DFT results

Calculations on the reaction O-H* + Ru(acac)2(CO)2 → O-Ru(acac)(CO)2* + Hacac (Ru(acac)2(CO)2 = bis(acetylacetonato)dicarbonylruthenium) at a full inhibitor layer of bis(dimethylamino)dimethylsilane (bound by SiMe2(NMe2)2 + H* → SiC4H12N* + C2H7N; 2.1 per nm²), less one molecule per cell, on amorphous SiO<sub>2</sub> surface bearing 4.1 OH groups per nm² (1.45 nm² cell, gas at 10 Pa) with transition-state theory on r2SCAN+rVV10 (remark: not checked against measurements; one patch of a glass that a learned potential made; the reference layer relaxed to a lower form; the slab has a lower form; with estimated vibrations) yield a log10(net TOF / s⁻¹) at 150 °C, without competing reactions of -12.6, a log10(net TOF / s⁻¹) at 250 °C, without competing reactions of -10.8 and a log10(net TOF / s⁻¹) at 350 °C, without competing reactions of -9.6.